Simulation summary

crystal & space group & theory & result \\
\hline
triclinic TiFeTlS$_3$ & #2 & DFT (r2SCAN) & net magnetic moment μ 0.00 μB per atom \\
monoclinic V$_2$BaF$_7$ & #14 & r2SCAN+U & average Bader charge of Ba 1.77 e; average Bader charge of V 1.88 e; average Bader charge of F -0.79 e \\